Calculated properties

At the TASK on r2SCAN geometries level, Ge (Fd-3m) with V on 0.781% of the Ge sites (3.4×10²⁰ cm⁻³) (periodic array of neutral dopants, at the undoped r2SCAN lattice, no spin-orbit coupling, conduction band edge taken at L) (remark: not checked against measurements) shows an average energy of the majority-spin V d-derived valence-band level, referenced to the valence band maximum of -0.62 eV, a bottom of the majority-spin V d level in the valence band (above the valence band edge) of -0.81 eV, an E_top of the majority-spin V d valence-band level, E − E_VBM of -0.48 eV, an occupation of the majority-spin V d level in the valence band of 100 % and a share on V of the majority-spin V d level in the valence band of 60 %.